Computed values

Ca2MnB10 (Pbam) | r²SCAN | N(EF): 0.048 per eV per atom
Sn3AuCa3 (C2/m) | r²SCAN | N(EF): 0.24 per eV per atom
Co3MnN (Pm-3m) | r²SCAN | N(EF): 0.22 per eV per atom
MnCuTe3 (P-1) | r²SCAN | N(EF): 0.55 per eV per atom
Ga5Co6Hf (Cmmm) | r²SCAN | N(EF): 0.28 per eV per atom
AgPd3Ba2 (R-3m) | r²SCAN | N(EF): 0.57 per eV per atom
Y6SbTe5 (C2/m) | r²SCAN+rVV10 | N(EF): 0.50 per eV per atom
SnCe2Rb3S6 (C2/m) | r²SCAN+rVV10 | N(EF): 0.93 per eV per atom
Cu3AsSeS3 (Cm) | r²SCAN | N(EF): 0.087 per eV per atom
CuY6S4 (Cmcm) | r²SCAN | N(EF): 0.50 per eV per atom
Cu3PdY4 (Pmm2) | r²SCAN | N(EF): 0.70 per eV per atom
CuPd3Sr2Si2 (P3m1) | r²SCAN | N(EF): 0.46 per eV per atom
Pt2Te (P63/mmc) | r²SCAN | N(EF): 0.50 per eV per atom
Pd3Rh3Hf2 (Pmmm) | r²SCAN | N(EF): 0.75 per eV per atom
SnPdAu2 (P4/mmm) | r²SCAN | N(EF): 0.42 per eV per atom
MgSc2 (Cmcm) | r²SCAN | N(EF): 0.88 per eV per atom
Co3Te2Se2 (C2/m) | r²SCAN | N(EF): 0.33 per eV per atom
La2In3Ge3 (Pmmm) | r²SCAN | N(EF): 0.51 per eV per atom
Ba6PtAg3 (P21/c) | r²SCAN | N(EF): 0.66 per eV per atom
Al3Ir2Mg (Cmmm) | r²SCAN | N(EF): 0.23 per eV per atom
ZnAg2Pd (P4/mmm) | r²SCAN | N(EF): 0.21 per eV per atom
Al2Th3 (P4/mbm) | r²SCAN | N(EF): 1.26 per eV per atom
CaLa4Se5 (I4/m) | r²SCAN+rVV10 | N(EF): 0.48 per eV per atom
C14 Mg2Y | r²SCAN | N(EF): 0.90 per eV per atom
Al6RhFe5 (Cmmm) | r²SCAN | N(EF): 0.28 per eV per atom
CaZr2Zn3 (P4/mmm) | r²SCAN | N(EF): 0.34 per eV per atom
Sc6Ge2SbTe3 (C2/m) | r²SCAN | N(EF): 0.24 per eV per atom
Cu2La3Si3 (Cmcm) | r²SCAN | N(EF): 0.78 per eV per atom
Ga4Ir3NiSr2 (P-4m2) | r²SCAN | N(EF): 0.38 per eV per atom
Ni2LaSi (P63/mmc) | r²SCAN | N(EF): 0.58 per eV per atom
Zr3NiIrCuAl3 (P-6) | r²SCAN | N(EF): 0.30 per eV per atom
ZnAuPtMn (P4mm) | r²SCAN | N(EF): 0.27 per eV per atom